DFT results

Within r²SCAN+rVV10, ordered Sr0.5Ca0.5As in No. 189 is found to have a second-order elastic constant C11 of 87.0 GPa, a second-order elastic constant C12 of 36.3 GPa, a second-order elastic constant C13 of 22.8 GPa, a second-order elastic constant C33 of 89.0 GPa and a second-order elastic constant C44 of 26.5 GPa.
Within r²SCAN+rVV10, the lanthanum bismuth telluride La3Bi2Te in No. 71 is found to have a second-order elastic constant C44 of 18.0 GPa, a second-order elastic constant C55 of 62.8 GPa and a second-order elastic constant C66 of 18.3 GPa.